Relaxed structures from a DFT study of the L12 Al3Sc(111) / 4 atomic planes of Mo2N (fcc metal with ordered N in half of its octahedral holes)(001) / L12 Al3Sc(111) junction

They can include metastable forms and reference structures, such as a clean host or a free molecule. Learned potentials proposed many of the starting structures, and made any amorphous part.

The stack (90 Al, 40 Mo, 20 N and 30 Sc atoms), relaxed in r2SCAN under constraints:
180
Lattice="5.8585 0 0 -2.9293 15.0242 0 0 0 43" pbc="T T F"
Al 1.461 0.844 6.5
Al 4.39 0.844 6.5
Sc -0.004 3.348 6.5
Al 2.926 3.348 6.5
Al 1.461 5.852 6.5
Al 4.39 5.852 6.5
Al -0.004 8.356 6.5
Sc 2.926 8.356 6.5
Al -1.468 10.86 6.5
Al 1.461 10.86 6.5
Sc -0.004 13.364 6.5
Al 2.926 13.364 6.5
Al -0.004 1.678 8.853
Sc 2.926 1.678 8.853
Al 1.461 4.182 8.853
Al 4.39 4.182 8.853
Sc -0.004 6.686 8.853
Al 2.926 6.686 8.853
Al -1.468 9.19 8.853
Al 1.461 9.19 8.853
Al -0.004 11.694 8.853
Sc 2.926 11.694 8.853
Al -1.468 14.198 8.853
Al 1.461 14.198 8.853
Al 2.923 0.013 11.181
Sc 5.851 0.022 11.202
Al 1.457 2.528 11.196
Al 4.388 2.527 11.201
Al -0.004 5.038 11.25
Al 2.925 10.021 11.229
Al -1.473 12.513 11.179
Al 1.463 12.514 11.178
Sc 2.926 5.008 11.276
Al -1.46 7.501 11.256
Al 1.451 7.5 11.253
Sc -0.004 10.004 11.282
Al 1.454 0.856 13.526
Al 4.394 0.85 13.546
Sc -0.01 3.327 13.538
Sc -0.001 13.321 13.464
Al 2.921 13.324 13.477
Sc 2.923 8.407 13.566
Al -1.448 10.861 13.642
Al 1.448 10.861 13.641
Al 2.922 3.368 13.687
Al 1.439 5.87 13.754
Al 4.405 5.868 13.769
Al -0.001 8.342 13.835
Al -1.55 14.209 15.603
Al 1.524 14.207 15.641
Sc 2.897 1.465 15.997
Al 1.439 4.048 15.96
Al 4.371 4.033 15.99
Al -1.525 9.267 16.03
Al 1.531 9.263 16.039
Sc 2.939 11.878 16.033
Al -0.014 1.587 16.051
Al -0.006 11.947 16.231
Sc 2.923 6.693 16.275
Al -0.008 6.549 16.561
N 2.918 0.603 18.148
N 2.929 12.497 18.185
Mo -1.429 14.021 18.273
Mo 1.447 14.039 18.33
Mo 4.394 2.099 18.426
N 2.922 6.538 18.386
Mo 1.453 10.972 18.421
Mo 1.422 2.082 18.499
N -0.018 3.566 18.452
Mo 1.394 5.066 18.531
Mo -1.405 8.014 18.535
N 0.005 9.505 18.473
Mo -1.45 10.972 18.485
Mo 4.392 5.059 18.562
Mo 1.449 8.022 18.57
Mo -0.011 0.511 20.109
Mo -0.005 12.565 20.128
Mo 2.919 0.537 20.259
Mo 2.9 3.522 20.257
Mo -0.012 6.529 20.35
Mo 2.944 9.543 20.265
Mo 2.917 12.519 20.269
N -1.481 14.051 20.45
N 4.374 2.016 20.541
Mo -0.005 3.556 20.513
Mo 2.911 6.529 20.458
Mo -0.027 9.512 20.528
N 1.459 11.047 20.537
N 1.466 5.048 20.679
N -1.494 8.007 20.681
N -0.029 0.502 22.243
N 0.001 12.568 22.243
Mo 1.442 1.994 22.407
N 2.921 3.534 22.38
N 2.907 9.527 22.387
Mo -1.466 11.062 22.395
N -0.012 6.524 22.472
Mo 1.455 14.046 22.464
Mo -1.481 14.045 22.572
Mo 4.395 2.027 22.664
Mo 4.376 5.012 22.662
Mo 1.449 8.055 22.654
Mo 1.422 11.031 22.658
Mo 1.448 5.04 22.812
Mo -1.487 8.009 22.797
Mo 0.043 0.484 24.391
Mo 2.902 0.492 24.36
Mo 0.013 3.467 24.423
Mo -0.043 9.602 24.438
N -1.497 11.07 24.45
Mo -0.088 12.561 24.388
Mo 2.917 12.553 24.353
N 1.455 1.985 24.469
Mo 2.902 3.45 24.495
Mo 2.914 9.603 24.503
N 1.444 14.037 24.536
Mo -0.059 6.55 24.65
Mo 2.919 6.533 24.592
N 1.437 8.078 24.74
N 4.378 4.948 24.773
Al -1.485 14.028 26.362
Sc 1.443 13.889 26.648
Al -1.487 8.649 26.704
Al 2.924 1.526 26.93
Al 1.45 3.977 26.865
Sc 4.398 4.095 26.923
Sc 1.426 8.705 26.891
Al 0.031 11.316 26.895
Al 2.835 11.319 26.885
Al -0.003 1.512 26.959
Al 0.054 6.377 27.32
Al 2.846 6.379 27.282
Al -1.492 12.244 29.089
Al 4.373 2.193 29.233
Al -0.04 14.717 29.153
Al 2.927 14.716 29.168
Al -0.045 9.725 29.282
Al 2.917 9.725 29.282
Sc 1.446 2.234 29.382
Al -0.018 4.705 29.396
Al 2.901 4.71 29.376
Al 1.445 7.259 29.446
Sc 1.442 12.178 29.357
Sc 4.367 7.265 29.46
Sc 4.369 0.554 31.646
Sc -1.489 10.582 31.641
Al 1.44 0.524 31.672
Al -0.021 3.033 31.726
Al 2.907 3.034 31.721
Sc 1.444 5.539 31.721
Al 4.372 5.548 31.741
Al -0.02 8.072 31.744
Al 2.902 8.072 31.745
Al 1.44 10.565 31.694
Al -0.033 13.085 31.667
Al 2.914 13.086 31.669
Al -0.025 1.38 34.069
Al 2.905 1.38 34.069
Al 1.44 3.884 34.069
Sc 4.369 3.884 34.069
Al -0.025 6.388 34.069
Al 2.905 6.388 34.069
Al -1.489 8.892 34.069
Sc 1.44 8.892 34.069
Al -0.025 11.396 34.069
Al 2.905 11.396 34.069
Sc -1.489 13.9 34.069
Al 1.44 13.9 34.069
Sc 1.44 2.214 36.422
Al 4.369 2.214 36.422
Al -0.025 4.718 36.422
Al 2.905 4.718 36.422
Al 1.44 7.222 36.422
Sc 4.369 7.222 36.422
Al -0.025 9.726 36.422
Al 2.905 9.726 36.422
Al -1.489 12.23 36.422
Sc 1.44 12.23 36.422
Al -0.025 14.734 36.422
Al 2.905 14.734 36.422

One of the parted halves (45 Al, 40 Mo, 20 N and 15 Sc atoms), relaxed in r2SCAN with the first 24 atoms held:
120
Lattice="5.8585 0 0 -2.9293 15.0242 0 0 0 43" pbc="T T F"
Al 1.465 0.838 6.5
Al 4.394 0.838 6.5
Sc 0 3.342 6.5
Al 2.929 3.342 6.5
Al 1.465 5.846 6.5
Al 4.394 5.846 6.5
Al 0 8.35 6.5
Sc 2.929 8.35 6.5
Al -1.465 10.854 6.5
Al 1.465 10.854 6.5
Sc 0 13.358 6.5
Al 2.929 13.358 6.5
Al 0 1.672 8.853
Sc 2.929 1.672 8.853
Al 1.465 4.176 8.853
Al 4.394 4.176 8.853
Sc 0 6.68 8.853
Al 2.929 6.68 8.853
Al -1.465 9.184 8.853
Al 1.465 9.184 8.853
Al 0 11.688 8.853
Sc 2.929 11.688 8.853
Al -1.465 14.192 8.853
Al 1.465 14.192 8.853
Al 1.469 2.49 11.178
Al 4.387 2.491 11.178
Al -0.003 5.026 11.189
Sc 2.925 5.023 11.208
Al 1.464 7.533 11.211
Al 4.388 7.534 11.208
Al 2.926 10.035 11.239
Al -1.471 12.516 11.244
Al 1.467 12.516 11.246
Al -0.002 15.011 11.239
Sc -0.004 10.016 11.283
Sc 2.928 15.012 11.26
Sc 0.002 3.301 13.456
Al 2.924 3.313 13.484
Al 4.383 5.869 13.537
Al 1.462 0.821 13.614
Al 4.396 0.824 13.605
Al 1.474 5.864 13.559
Sc 2.923 8.371 13.581
Sc -0.007 13.342 13.639
Al -0.003 8.347 13.682
Al -1.476 10.856 13.653
Al 1.456 10.854 13.658
Al 2.926 13.379 13.675
Al 4.355 4.181 15.612
Al 1.492 4.179 15.654
Sc 2.945 1.833 15.993
Sc -0.023 6.504 16.011
Al -1.464 9.048 15.992
Al 1.432 9.059 16.026
Sc 2.927 11.689 16.048
Al -1.442 14.299 16.035
Al 1.469 14.319 16
Al 0 1.856 16.119
Al 2.921 6.553 16.117
Al -0.003 11.686 16.245
N 2.925 2.611 18.165
N -0.008 5.732 18.163
Mo 4.381 4.176 18.29
N -0.004 11.697 18.282
Mo 1.442 1.106 18.419
Mo 1.458 4.173 18.361
Mo 1.478 7.232 18.429
Mo 4.414 1.1 18.474
Mo 4.367 7.237 18.488
N 2.936 8.731 18.452
Mo -1.443 10.223 18.453
Mo 1.484 10.186 18.52
Mo 1.46 13.14 18.464
Mo -1.501 13.179 18.538
N 2.918 14.637 18.477
Mo -0.013 2.699 20.128
Mo 2.93 5.647 20.133
Mo 2.917 2.647 20.25
Mo 0 8.691 20.224
Mo 2.924 11.677 20.243
Mo -0.006 14.676 20.225
Mo 0.005 5.69 20.255
Mo -0.002 11.683 20.381
N 1.474 1.195 20.547
N 4.389 4.171 20.472
Mo 2.908 8.672 20.489
Mo 2.936 14.696 20.503
N 1.444 7.148 20.558
N -1.468 10.18 20.595
N 1.457 13.183 20.599
N 0.001 2.684 22.325
N 2.918 5.658 22.326
N -0.01 8.665 22.399
N 2.924 11.682 22.418
N -0.001 14.702 22.399
Mo 4.398 1.182 22.521
Mo 1.459 4.17 22.508
Mo 4.379 7.162 22.518
Mo 4.388 4.17 22.644
Mo 1.456 10.173 22.567
Mo -1.467 13.194 22.564
Mo 1.435 1.156 22.691
Mo 1.485 7.188 22.696
Mo -1.477 10.168 22.724
Mo 1.467 13.197 22.725
Mo 2.914 2.687 24.306
Mo 0.004 5.654 24.306
Mo 2.929 8.666 24.347
Mo 2.919 14.7 24.346
Mo -0.03 2.675 24.382
Mo 2.948 5.666 24.381
Mo 0.012 8.672 24.429
Mo -0.005 11.682 24.365
Mo 2.925 11.683 24.447
Mo -0.022 14.695 24.429
N 4.377 1.173 24.728
N 1.459 4.171 24.709
N 4.4 7.169 24.727
N 1.466 10.175 24.776
N -1.476 13.19 24.773

One of the parted halves (45 Al and 15 Sc atoms), relaxed in r2SCAN with the first 24 atoms held:
60
Lattice="5.8585 0 0 -2.9293 15.0242 0 0 0 43" pbc="T T F"
Al 0 1.661 34.016
Al 2.929 1.661 34.016
Al 1.464 4.165 34.016
Sc 4.393 4.165 34.016
Al 0 6.669 34.016
Al 2.929 6.669 34.016
Al -1.465 9.174 34.016
Sc 1.464 9.174 34.016
Al 0 11.678 34.016
Al 2.929 11.678 34.016
Sc -1.465 14.182 34.016
Al 1.464 14.182 34.016
Al 1.464 0.827 36.369
Sc 4.393 0.827 36.369
Al 0 3.331 36.369
Al 2.929 3.331 36.369
Sc 1.464 5.835 36.369
Al 4.393 5.835 36.369
Al 0 8.34 36.369
Al 2.929 8.34 36.369
Sc -1.465 10.844 36.369
Al 1.464 10.844 36.369
Al 0 13.348 36.369
Al 2.929 13.348 36.369
Al 0.032 1.673 26.824
Al 2.891 1.671 26.819
Al 1.459 4.129 26.815
Al -0.038 6.679 26.818
Al 2.96 6.681 26.824
Al -1.471 9.137 26.815
Al 0.031 11.689 26.824
Al 2.891 11.687 26.82
Al 1.458 14.144 26.815
Sc 4.39 4.157 26.97
Sc 1.461 9.165 26.969
Sc -1.469 14.173 26.97
Sc 4.392 0.822 29.307
Al 1.462 0.85 29.256
Al 0.024 3.313 29.254
Al 2.901 3.313 29.254
Sc 1.463 5.831 29.307
Al 4.392 5.858 29.255
Al -0.029 8.321 29.254
Al 2.953 8.321 29.254
Sc -1.467 10.839 29.307
Al 1.462 10.866 29.256
Al 0.024 13.329 29.254
Al 2.901 13.329 29.255
Sc 1.463 2.494 31.64
Al 4.392 2.498 31.649
Al -0.005 4.996 31.648
Al 2.932 4.996 31.648
Al 1.463 7.506 31.649
Sc 4.393 7.502 31.64
Al 0.003 10.004 31.648
Al 2.924 10.004 31.648
Al -1.466 12.514 31.649
Sc 1.463 12.51 31.64
Al -2.926 15.012 31.648
Al -0.005 15.012 31.648
